Computed values

r²SCAN+rVV10 run on malayaite (CaSnSiO₅) finished: heat of formation = -2.81 eV atom⁻¹
r2SCAN meta-GGA run on ZnSiP₂ (Pna2₁) finished: heat of formation = -0.40 eV atom⁻¹; vs experimental value: ZnSiP2 (I-42d): formation enthalpy = -123.9 kJ/mol
r²SCAN+rVV10 run on BiSc₅Te₄ (Immm) finished: heat of formation = -1.21 eV atom⁻¹
r²SCAN+rVV10 run on SrY₂Ga₂O₅S₂ (I4/mmm) finished: heat of formation = -2.72 eV atom⁻¹
r²SCAN+rVV10 run on BaB6 (Pm-3m) finished: heat of formation = -0.52 eV atom⁻¹; vs experimental value: formation enthalpy = -79.6 kcal/mol (298 K)
r2SCAN meta-GGA run on Ga₂GeO₅ (Pnnm) finished: heat of formation = -1.97 eV atom⁻¹
r2SCAN meta-GGA run on Ti₆VZn₃Ga₆Al₁₂ (R-3) finished: heat of formation = -0.37 eV atom⁻¹
r²SCAN+U run on CaMn₂O₄ (Fdd2) finished: heat of formation = -2.42 eV atom⁻¹
r²SCAN+rVV10 run on MgGa2S4 (I-42m) finished: heat of formation = -1.06 eV atom⁻¹
DFT (PBEsol) run on CaRh₃Zn₂ (P6/mmm) finished: heat of formation = -0.31 eV atom⁻¹
r²SCAN+rVV10 run on Ba₂RuGe₃ (P-62m) finished: heat of formation = -0.50 eV atom⁻¹
r2SCAN meta-GGA run on Mo₂Pd (P-1) finished: heat of formation = 0.01 eV atom⁻¹
r2SCAN meta-GGA run on NaAlGe (R-3m) finished: heat of formation = -0.18 eV atom⁻¹
r2SCAN meta-GGA run on TaMnGa4Al2 (P-4m2) finished: heat of formation = -0.19 eV atom⁻¹
r²SCAN+rVV10 run on NaSbO₂(OH)₂ (P2₁/c) finished: heat of formation = -1.49 eV atom⁻¹
r²SCAN+rVV10 run on KH2S3 (P1) finished: heat of formation = -0.47 eV atom⁻¹